Compound & Symmetry & System & Functional & Remark & Result & observed \\
\hline
SnZnSSe & No. 187 & - & LDA & doubtful & conduction-band effective mass 0.71 m₀ & - \\
bismuth iridium cobalt oxide Bi$_{2}$IrCoO$_{6}$ & No. 99 & - & rev-vdW-DF2 & - & DOS within ~0.2 eV of E$_{F}$ 0.556 states/eV per atom; spin polarisation near the Fermi level -36.98 %; highest spin magnetic moment among all atomic sites 1.079 Bohr magnetons & - \\
Ga$_{3}$PAs$_{2}$ & No. 119 & - & MACE-MPA-0 (machine-learned potential) & - & ΔE$_{f}$ -0.4 eV per atom & - \\
In$_{4}$Al$_{2}$N$_{3}$Sb$_{3}$ & No. 8 & - & SCAN & - & DOS within ~0.4 eV of E$_{F}$ 0.193 states/eV per atom & - \\
ordered AlP$_{0.5}$As$_{0.25}$Sb$_{0.25}$ & No. 160 & - & PBE & - & conduction-band effective mass 0.34 m₀ & - \\
ordered TaW$_{1.5}$Mo$_{0.5}$N$_{3}$ & No. 38 & +4.5% axial strain along [010] at fixed cross-section & PBE & doubtful & E$_{strained}$ − E$_{unstrained}$ 37.73 meV atom⁻¹ & - \\
Ba2HgSnH8 & P4mm & - & r2SCAN+rVV10 & - & DOS within ~0.4 eV of E$_{F}$ 0.091 states/eV per atom & - \\
aluminum nitride AlN & - & biaxially strained by +2.4% in the (11$\bar{2}$0) plane & GW (G₀W₀@PBE) & - & calculated band gap 5.5 eV & unstrained AlN (adamantine, P63mc): band gap 6.2 eV (300 K) \\